PET-OMat-S (machine-learned potential) gives yttrium at the niobium position in double perovskite Sr₂AlNbO₆ (sublattice concentration 1/4) a substitution energy of 2.90 eV.
PET-OMat-S (machine-learned potential) predicts that silver at the manganese position (next to 3 Br and 3 Cl) in Mn₂Cl₂BrI in Cm, monoclinic (sublattice concentration 1/8) (remark: doubtful: it includes the strain energy of another functional's geometry) has a substitution energy of 1.58 eV.
optPBE-vdW gives the (10-10) surface of Zr6CuAs2 in P-62m (6.4 Å film) an electronic DOS in a window of about ±0.2 eV centered on the Fermi energy of 1.524 states/eV per atom.
HISS gives AgCu₂Al(001) in Pmmn, orthorhombic (14.0-Å-thick slab) (remark: doubtful) an E_vac − E_F of 4.35 eV.
vdW-DF predicts that TiTaW(11-20) in P3m1, trigonal (6.8-Å-thick slab) (remark: doubtful: it includes the strain energy of another functional's geometry) has a γ_surf of 2.39 J m⁻².
N12 predicts that a (010) film of Co₂Ni₃As₂ (about 11 Å thick, orientation given in the ordered crystal's axes, with ruthenium in place of the outermost cobalt) has an E_vac − E_F of 4.12 eV.
r²SCAN gives Cd₃STe₂(100) in Imm2, orthorhombic (11.1-Å-thick slab) an ionization energy of 5.72 eV.
r²SCAN predicts that GaAl₄P₄As(100) in Imm2, orthorhombic (7.8-Å-thick slab) has an electron affinity χ of 4.17 eV.
MACE-MPA-0 (machine-learned potential) gives LaSc2Al3 in P4/mmm a mean atomic volume of 21.9 Å³ per atom.
r2SCAN+D4 predicts that Cl substituting for Se in Cd8SeTe7 in P3m1 (1 in 4) (remark: doubtful: the moment doesn't fit the electron count, so bands are partly filled on this k-mesh) has a net spin magnetic moment per cell of 0.778 μ_B and a highest spin magnetic moment among all atomic sites of 0.052 μ_B.
SevenNet-l3i5 (machine-learned potential) predicts that the neutral copper vacancy (next to 10 Cu and 2 Ni) in CoNi₂Cu₅ in Pm, monoclinic (32-atom supercell, referenced to the pure elements) has a defect formation enthalpy ΔH_f of 1.00 eV.
r²SCAN gives YCd₂BiO₆ in R3, rhombohedral (remark: doubtful: the result may have an error that comes from the set-up or the analysis) a theoretical largest gap near E_F of 1.685 eV.
HSE predicts that neutral antisite magnesium on the zinc sublattice (site 1 of 4) in MgCd₂Zn₄Te₇ in R3m, rhombohedral (42-atom supercell, referenced to the pure elements) has a defect formation enthalpy ΔH_f of -0.85 eV.
r²SCAN gives the neutral titanium vacancy in Hf₂TiZrO₈ in I-4, tetragonal (48-atom supercell, referenced to the pure elements) a defect formation enthalpy ΔH_f of 15.62 eV.
Hartree-Fock predicts that carbon at the nitrogen position (site 1 of 8) in Sc₂InAlN₄ in Pmm2, orthorhombic (6.25% C-doped) (remark: doubtful: a hybrid seldom loses a moment, so this one has probably kept a false state from its start) has a net spin magnetic moment per cell of 0.000 μ_B and a highest spin magnetic moment among all atomic sites of 0.001 μ_B.
r²SCAN gives In₃Te₂S₂ in P-1, triclinic a unit-cell parameter a of 4.024 Å, a cell length b of 6.916 Å, a unit-cell edge length c of 7.102 Å, a calculated density of 5.876 g/cm^3, a mean NN distance of 2.745 Å and an average nearest-neighbor distance around Te (CN = 4) of 2.957 Å.